DFT results

LAK on r2SCAN geometries run on underdense amorphous InGaZnO4 of density 5.53 g/cm³, O atom (bonded to 2 In, 1 Ga and 1 Zn; 2.60 Å from the defect) at interstitial H (charge -1; as a hydroxyl; nearest metals Zn at 2.4 Å, Ga at 2.4 Å, Ga at 2.5 Å, Ga at 2.6 Å and In at 2.7 Å) (remark: such values missed their lab check; a learned potential made the glass; metals trap two of the electrons, and in HSE06 such forms are almost never as stable as charge +1; includes a lasting rearrangement of the glass) finished: ¹⁷O quadrupolar coupling constant C_Q = 3.84 MHz